First-principles data

When an In atom (bonded to 5 O; 3.17 Å from the defect) at an O vacancy holding one H (charge -1; as H on metal; the missing O was bonded to 1 In, 1 Ga and 1 Zn; nearest metals Zn at 2.0 Å, In at 2.1 Å, Ga at 2.2 Å, Ga at 2.6 Å and Ga at 2.9 Å) in amorphous InGaZnO4 is calculated with r²SCAN (remark: such values missed their lab check, which had only other elements; a learned potential made the glass; it may ionize in a larger cell; metals trap two of the electrons, and in HSE06 such forms are almost never as stable as charge +1), the ¹¹⁵In quadrupolar coupling constant C_Q is 263 MHz and the η (EFG) is 0.24.

When an In atom (with a share of the trapped electrons; neighbours O at 2.24, 2.24, 2.26, 2.26 and 2.30 Å; nearest metal In at 3.07 Å; 1.87 Å from the defect) at an O vacancy (charge 0; the missing O was bonded to 3 In; nearest metals In at 1.3 Å, In at 1.9 Å, In at 2.6 Å, In at 3.6 Å and Zn at 3.8 Å) in amorphous indium gallium zinc oxide with an atomic ratio of In:Ga:Zn = 3:1:2 is calculated with r²SCAN (remark: such values missed their lab check, which had only other elements; a learned potential made the glass), the ¹¹⁵In quadrupolar coupling constant C_Q is -116 MHz and the η (EFG) is 0.25.

We ran HSE06 on r2SCAN geometries on an In atom (with a share of the trapped electrons; neighbours O at 2.12, 2.16, 2.22 and 2.35 Å; nearest metal In at 2.86 Å; 1.89 Å from the defect) at an O vacancy (charge 0; the missing O was bonded to 3 In; nearest metals In at 1.5 Å, In at 1.9 Å, In at 2.9 Å, In at 3.5 Å and In at 3.7 Å) in amorphous indium gallium zinc oxide with an atomic ratio of In:Ga:Zn = 4:1:1 (remark: such values missed their lab check, which had only other elements; a learned potential made the glass; the structure isn't a minimum in HSE06) and found that its ¹¹⁵In quadrupolar coupling constant C_Q is 308 MHz and its η (EFG) is 0.44.

When an In atom (bonded to 6 O at 2.10 to 2.35 Å) in amorphous In2O3 (quenched, defect-free, sample ID 2) is calculated with LAK on r2SCAN geometries (remark: such values missed their lab check, which had only other elements; a learned potential made the glass), the ¹¹⁵In quadrupolar coupling constant C_Q is -236 MHz.